Q: What does SCAN give for In3Lu (Pm-3m, no. 221) (on the lattice of LaIn3) (remark: doubtful)?
A: The near-Fermi-level density of states (DOS, window half-width ≈ 0.2 eV) is 0.399 states/eV per atom and the average electron speed at the Fermi level is 8.194 10⁵ m/s.

Q: What does PBE+D3(BJ) give for In5GaSe5S (P3m1) (-1.5% uniaxial strain along [1-100])?
A: The mean lateral strain ε_lat is 0.416 %.

Task: estimate the MACE-MPA-0 (machine-learned potential) result for Ga2CS (R3m, no. 160) (-1% uniaxial strain along [0001]).
Answer: cell volume per atom 15.8 Å^3/atom

Task: estimate the DFT-PBE result for CV2 (P-3m1).
Answer: near-Fermi-level density of states (DOS, window half-width ≈ 0.2 eV) 0.542 states/eV per atom and average electron speed at the Fermi level 2.100 10⁵ m/s

Task: estimate the DFT (r2SCAN) result for In2AlGaS6 (P1).
Answer: maximum distance from Ga to its first-shell neighbors 2.346 Å

Task: estimate the EAM (force field) result for CoPt2Ni (Cmmm) (+1.5% biaxial strain in the (100) plane, other dimensions held) (remark: not the ground state).
Answer: total energy per atom referenced to zero strain 8.504 meV atom⁻¹ and average in-plane stress (σ_xx + σ_yy)/2 (tensile > 0) 6.942 GPa

Q: What does DFT-PBE give for an atomically thin sheet of GeSb2Te4?
A: The lowest Γ-point phonon frequency excluding acoustic modes (imaginary reported as negative) is 28.81 cm^-1.

Q: What does WC give for BaPbO2 (P4/mmm)?
A: The electron effective mass m* is 0.19 m_e.

Task: estimate the SevenNet-l3i5 (machine-learned potential) result for AlNiCu2 (Fm-3m, no. 225) (remark: without LO-TO splitting).
Answer: highest Γ-point phonon frequency 300 cm^-1

Q: What does DFT-PBEsol give for NbSiC2 (Pm, no. 6) (+3.6% biaxial strain in the (001) plane, other dimensions held)?
A: The near-Fermi-level density of states (DOS, window half-width ≈ 0.4 eV) is 0.338 states/eV per atom, the total energy per atom referenced to zero strain is 37.72 meV atom⁻¹ and the average in-plane stress (σ_xx + σ_yy)/2 (tensile > 0) is 13.94 GPa.

Q: What does DFT-PBE give for SnHf2Ba3O9 (P4/mmm, no. 123) (at 4 GPa)?
A: The cell volume per atom is 14.3 Å^3/atom.

Task: estimate the DFT-PBE result for an atomically thin sheet of Pt2SnSe6 (+1% biaxial strain in its plane).
Answer: VBM depth below vacuum 5.66 eV